Simulation summary

The (100) surface of HfPd5Cu2 (I4/mmm) (10.0 Å film) was studied in r2SCAN+SOC, where its average DOS within approximately ±0.2 eV of the Fermi level equals 0.243 states/eV per atom.
Within r2SCAN+SOC, YTaGe (1 0 0) (P4/nmm, #129) (4.0 Å thin film) is found to have an average DOS within approximately ±0.2 eV of the Fermi level of 1.114 states/eV per atom.
Within HSE, Mg₂ScZn (1 1 0) (P4mm, #99) (13.3 Å thin film) is found to have an average DOS within approximately ±0.2 eV of the Fermi level of 0.485 states/eV per atom.
A (101) film of Hf3Ru2Pd (about 12 Å thick ({310} on the underlying cubic axes), with Fe for the outermost Ru) was studied in HSE12s, where its average DOS within approximately ±0.2 eV of the Fermi level equals 0.469 states/eV per atom, its spin polarization near the Fermi level equals -4.20 % and its maximum local spin moment equals 2.920 Bohr magnetons.
Y₂PdCuAl₄ (Amm2, #38) was studied in optPBE-vdW, where its average DOS within approximately ±0.2 eV of the Fermi level equals 0.313 states/eV per atom.
TiMo₈ (1 0 0) (C2/m, #12) (6.0 Å thin film) was studied in r²SCAN, where its average DOS within approximately ±0.2 eV of the Fermi level equals 0.974 states/eV per atom.
Within r²SCAN, Au₈Cu (I4/mmm, #139) is found to have an average DOS within approximately ±0.2 eV of the Fermi level of 0.256 states/eV per atom.
Within r²SCAN, the (10-10) surface of Zr2VCo3 (P63/mmc) (13.0 Å film) is found to have an average DOS within approximately ±0.2 eV of the Fermi level of 1.071 states/eV per atom.
YPd₂Ge₂ (1 0 0) (I4/mmm, #139) (8.4 Å thin film) was studied in r²SCAN, where its average DOS within approximately ±0.2 eV of the Fermi level equals 0.550 states/eV per atom.
Ti₂MoFe (1 1 0) (P4/mmm, #123) (4.3 Å thin film) was studied in optPBE-vdW, where its average DOS within approximately ±0.2 eV of the Fermi level equals 1.156 states/eV per atom.
Y₃Pd₂Sn₃ (P-62m, #189) was studied in DFT-LDA, where its average DOS within approximately ±0.2 eV of the Fermi level equals 0.536 states/eV per atom.
Mg₂Tl (P-62m, #189) was studied in r2SCAN+D4, where its average DOS within approximately ±0.2 eV of the Fermi level equals 0.351 states/eV per atom.